crystal; symmetry; case; method; remark; result
GaSb4As5; Cm, no. 8; -; PBEsol; -; calculated band-gap energy 0.5 eV
KIrSe2; R-3m, no. 166; -; PBEsol; doubtful; static relative permittivity 13
Cd5S4Te; R3m; -; r²SCAN+D3(BJ); doubtful: it includes the strain energy of another functional's geometry; E_f -0.7 eV atom⁻¹
Ge2SiN4; Imma, no. 74; -2.25% biaxial strain in the (001) plane; PBEsol; without LO-TO splitting; top zone-centre optical mode 908 1/cm
VReS3Te; P3m1; on the lattice of MoReS3Te; r²SCAN+D3(BJ); without LO-TO splitting; top zone-centre optical mode 448 1/cm
Ca2HgSi; Fm-3m, no. 225; -; PBEsol; without LO-TO splitting; top zone-centre optical mode 191 1/cm
In2PbI4; C2/m, no. 12; -; PBEsol; -; "ρ 5.088 g/cc; average nearest-neighbor distance ⟨d_NN⟩ 3.229 Å; a-axis length 17.58 Å; b 4.545 Å; lattice parameter β (conventional cell) 118.8 °; average distance from the Pb site to its 6 nearest neighbors 3.210 Å"
Si2S3O; C2, no. 5; -; PET-OMAD-S (machine-learned potential); -; volume per atom 20 Å³/atom